Calculated properties

| compound | system | method | remark | integrated IR absorption intensity per cell, polarised along the surface normal [km/mol] |
|---|---|---|---|---|
| clean silicon (100) surface with p(2×2) dimer buckling | band of the Si-Cl stretch of Cl bonded to Si (mixed with the motion of the slab's own bonds; one mode per cell) at the reacting site after the step HfCl4 → HfCl3* + Cl*, cell area 1.2 nm² | rev-vdW-DF2 | not checked against measurements; the product may have lower forms | 15 |
| β-Si3N4(0001) with 6.0 NH2 and 6.0 NH per nm² | band of the O-C stretch of CH3 bonded to O (one mode per cell) at the reacting site after the step N-H* + Hf(MeCp)2Me(OMe) → N-Hf(MeCp)2(OMe)* + CH4, 1.5 nm² cell | DFT-PBEsol | not checked against measurements; the product may have lower forms | 3.5 |